Task: estimate the HSE06 result for Sc3Zn4Si2 (space group P-62m).
Answer: average volume per atom 16.7 Å3/atom

Task: estimate the PBEsol result for Ti4CoIr3As4 (space group P-43m) (remark: doubtful).
Answer: static k value 27.0

Q: What does AM05 give for substitutional silver on the gold site (Ag_Au) (site 4 of 4) in Au9CuIn2 (space group P4/mmm, #123) (1 of 18 replaced) (remark: doubtful: it includes the strain energy of another functional's geometry)?
A: The energy of substitution is -0.01 eV.

Q: What does HSE06 give for GaAlAs2 (space group Pm, #6)?
A: The calculated largest gap near EF is 2.022 eV and the calculated E_gap (HOMO-LUMO) is 2.022 eV.

Q: What does MS0 give for a neutral La-on-Ag antisite (6-fold site) in LaAg3Sb2 (space group P-3m1) (36-atom cell, from the pure elements) (remark: doubtful: it includes the strain energy of another functional's geometry)?
A: The formation energy E_f is -1.23 eV.

Task: estimate the r²SCAN result for Zr2Ge (space group I4/mmm, #139).
Answer: average volume per atom 20.0 Å3/atom

Task: estimate the HSE06+D3 result for a freestanding sheet of SnPt2Se6 (space group P-31m, #162) (2 monolayers).
Answer: average electron effective mass 0.78 m_0

Task: estimate the HSE06+D3(BJ) result for Cu2MoCl6 (space group R-3, #148).
Answer: net magnetization 0.22 Bohr magnetons per atom

Task: estimate the r²SCAN+rVV10 result for Pd3S2 (space group R32, #155) (remark: doubtful: it includes the strain energy of another functional's geometry).
Answer: formation energy -0.32 eV atom⁻¹

Task: estimate the MACE-MPA-0 (machine-learned potential) result for neutral antisite barium on the lithium sublattice (Ba_Li) in NaLiBa2H6 (space group P4/mmm, #123) (pure-element reservoirs, 40-atom supercell) (remark: doubtful).
Answer: formation energy E_f 3.19 eV

Q: What does LDA give for substitutional zirconium on the iron site (Zr_Fe) in α-iron disilicide (1 of 8 replaced) (remark: doubtful: it includes the strain energy of another functional's geometry)?
A: The energy of substitution is 3.69 eV.

Task: estimate the r²SCAN result for Ca4MgTe5 (space group R-3m).
Answer: lattice parameter a 4.452 Å and c 54.69 Å